{"formula": "Ca3GeO5", "sg": "P-43m", "xc": "DFT-r2SCAN", "lowest optical phonon at the zone centre (negative if imaginary) [cm⁻¹]": 152.4}
{"formula": "RbCa2Cl5", "sg": "Immm", "case": "P = 4.5 GPa", "xc": "r²SCAN+D3(BJ)", "calculated band gap [eV]": 4.94}
{"formula": "Bi3AsSe3Te3", "sg": "R3m", "xc": "PET-MAD-S 1.6+D3(BJ) (machine-learned potential)", "bulk modulus [GPa]": 35}
{"formula": "CaAu2", "sg": "Imma", "xc": "DFT-PBEsol", "remark": "without LO-TO splitting", "highest zone-center phonon frequency [cm⁻¹]": 204}